Simulation summary

Compound & Symmetry & Theory & Magnetic moment per atom [μB per atom] \\
\hline
MgHgO2 & R-3m & r2SCANh & 0.0 \\